{"compound": "F–Si(100)(2×1) with one Si–F bond per dimer atom", "system": "Si atom (in C2H8NSi; bonded to 2 H and N, and to F of the surface) of reacted SiH3(NMe2) (split into C2H8FNSi (with F from the slab, with no bond to the surface) and H (on Si)), 0.85 nm⁻² coverage", "method": "r2SCAN on r2SCAN+rVV10 geometries", "remark": "other products may be lower", "ground-state Bader charge of Si [e]": 2.90, "net Bader charge of the core-ionized silicon atom, core-hole charge included [e]": 2.51, "Bader electrons gained by the adsorbate upon core-hole creation (overestimates the charge transfer)": 0.18}